Compound & Case & Theory & Remark & O 1s core-level binding energy (CLBE, from the surface's pre-adsorption vacuum level, aligned to one measured peak) [eV] & ΔEB(O 1s) relative to the substrate line [eV] \\
\hline
α-cristobalite SiO2(101) surface with 4.9 single silanol groups per nm² & surface O atom (bonded to H and Si, and to Ge of the adsorbate; donating an H bond to O; 0.3 Å below the adsorbate-free surface's top heavy atom) beside intact adsorbed GeH2, coverage 0.61 per nm² & PBEsol ΔSCF on r²SCAN+rVV10 geometries & its lab check passed, but had no case like this; at best metastable, as a reacted form is lower & 539.31 & 1.37 \\